| compound | case | functional | remark | result |
|---|---|---|---|---|
| (Ca, Zr) co-doped layered hexagonal GaN with 16.7% Ca and 16.7% Zr on the cation sites, layers held flat | stress-free, one quasi-random Ga32Ca8Zr8N48 cell | HSE06 on r2SCAN+rVV10 geometries | not checked against measurements | valence band offset relative to the wurtzite phase (anion-aligned) 0.19 eV; CBM offset from the wurtzite phase with alignment at the anions -0.05 eV |
| low-density amorphous InGaZnO4 (4.75 g/cm³) | Zn atom (bonded to 4 O; 2.62 Å from the defect) at an O vacancy (charge 0; the missing O was bonded to 2 Ga and 1 Zn; nearest metals Ga at 2.1 Å, Ga at 2.4 Å, Zn at 2.6 Å, In at 3.6 Å and In at 3.6 Å) | DFT-r2SCAN | not checked against measurements; a learned potential made the glass; with the core hole its sign may differ | initial-state Zn 1s core-level binding energy shift relative to the Zn average in the defect-free film 0.45 eV; defect-induced initial-state shift in the Zn 1s binding energy of the same atom 0.30 eV |